| formula | system | method | remark | defect level (+1/0) above EV of 4H-SiC [eV] |
|---|---|---|---|---|
| V_Si-H complex near the interface of SiO₂ on polar 4H-SiC faces | interface 1 (SiO₂ on the silicon face, (0001), of 4H-SiC), 0.7 Å into the 4H-SiC | DFT (r2SCAN) | one site in one model; a metastable level in HSE06; includes a wider rearrangement of the stack; a broken-symmetry spin state; the same calculation in HSE06 missed its lab check | 0.29 |